| Formula | Space group | Functional | Remark | Formation energy [eV/atom] |
|---|---|---|---|---|
| Cs$_2$ZrClBr$_5$ | I4mm | PET-MAD-S 1.6 (machine-learned potential) | - | -2.10 |
| CaPdCuGa$_2$ | I$\bar{4}$m2 | HSE06 | doubtful: it includes the strain energy of another functional's geometry | -0.55 |
| Zr$_2$PdAg$_3$Al$_2$ | P3m1 | SOGGA | - | -0.34 |
| Cd$_3$SbBr$_3$ | Pm | SCAN | doubtful: it includes the strain energy of another functional's geometry | -0.72 |
| ScCu2O4 | I41/a | r2SCAN | - | -1.84 |
| Ti$_3$Mo | Immm | PBEsol | - | -0.06 |
| RhAgPtAl5 | P3m1 | LDA | doubtful: it includes the strain energy of another functional's geometry | -0.54 |
| V$_2$Se$_5$ | Pmmn | r²SCAN+D3(BJ) | - | -0.40 |
| Mn$_2$CrSnS$_6$ | R3 | HSE06 | doubtful: it includes the strain energy of another functional's geometry | -0.74 |
| Al₂GaInBSb₅ | No. 8 | PET-OMAD-S (machine-learned potential) | - | 0.06 |
| Ba$_2$NiF$_6$ | I4/mmm | HSE06 | doubtful: it includes the strain energy of another functional's geometry | -3.52 |
| Ca2HfTiO6 | P4/mbm | optB88-vdW | - | -3.73 |
| Pd$_2$CoNiGe$_2$ | P$\bar{4}$m2 | r2SCAN | - | -0.35 |
| Pb$_5$HgSSe$_5$ | R3 | HSE06 | - | -0.45 |
| Nb6Ni7 | R-3m | HSE06 | doubtful: it includes the strain energy of another functional's geometry | -0.10 |
| Sc$_4$Ga$_2$O | I4/mmm | r2SCAN | - | -1.37 |